Simulation summary

We ran optB88-vdW on monoclinic Mg₃YLu₃Co₂ in Pm, No. 6 (remark: doubtful: it includes the strain energy of another functional's geometry) and found that its E_mix (ref. Mg₃Y₄Co₂ and Mg₃Lu₄Co₂, both P2/m) is 5.317 meV atom⁻¹.